Simulation summary

compound  space group  functional  result
ordered Ba0.25Sr0.75F2  Pm-3m, No. 221  r2SCAN shifted to the HSE06 gap  optical absorption edge at 10 μm⁻¹ (direct transitions only) 9.59 eV; linear absorption coefficient (direct transitions, 589 nm) 0.00 per μm; ideal PCE at 0.5 μm absorber thickness (direct transitions only) 0.0 %
CoSb3Sm  Pbcm, No. 57  DFT-r2SCAN  DOS(EF) 0.43 per eV per atom